- Ir2HfAl (P4/mmm): DFT-r2SCAN electronic density of states at the Fermi level N(E_F) 0.33 per eV per atom
- CaY2Ag3 (P-3m1): DFT-r2SCAN electronic density of states at the Fermi level N(E_F) 0.60 per eV per atom
- La4RhIn12 (Im-3m): DFT-r2SCAN interband imaginary permittivity ε″ at 3 eV 9.9, interband imaginary permittivity ε″ at 5 eV 8.9
- α′-NaV2O5: r²SCAN+U linear pressure coefficient of E_g 16.9 meV/GPa, calculated slope of E_g versus the natural logarithm of volume -0.65 eV, calculated volume deformation potential of the minimum direct band gap -0.67 eV, d ln μ/d ln V of the magnetic moment μ 0.29, modulus of hydrostatic compression 38.8 GPa